First-principles data

When monoclinic NiPdSi<sub>2</sub> in P2<sub>1</sub>/m is calculated with r2SCAN, the energy of formation is -0.47 eV per atom. We ran r2SCAN on rhombohedral Ca<sub>2</sub>Cu<sub>3</sub>Ga<sub>6</sub> in R-3c and found that its energy of formation is -0.36 eV per atom. When the (110) surface of tetragonal Tl<sub>2</sub>MnSnSe<sub>4</sub> in I-42m is calculated with r2SCAN, the surface energy is 0.15 J/m². We ran HSEsol on orthorhombic La<sub>2</sub>ZnO<sub>4</sub> in Cmce and found that its computed least direct gap is 3.16 eV, its computed band gap with spin-orbit coupling is 3.16 eV, its density is 7.10 g/cm³ and its energy above competing phases is 62 meV/atom. When rhombohedral ScSb<sub>3</sub>Te<sub>6</sub> in R-3m is calculated with r2SCAN with independent particles and HSE06's gap, where absorption reaches 1 per μm (remark: 0.36 eV above the gap), the photon energy at which absorption reaches 1 per μm is 1.09 eV. We ran r2SCAN+rVV10 on rocksalt mercury polonide and found that its energy of formation is 0.01 eV per atom. When the (110) surface of monoclinic ScHf<sub>6</sub>N in C2/c is calculated with r2SCAN, the surface energy is 2.10 J/m². When BeSiAsP in I212121 (wavelength: 940, thickness: 600, diameter: 5, bias: 1.2, gap: HSE06, bands: hse06) is calculated with AMSET (on HSE06's bands), the mobility of electrons in the photodiode is 1165.3 cm²/(V s) and the mobility of holes in the photodiode is 763.5 cm²/(V s).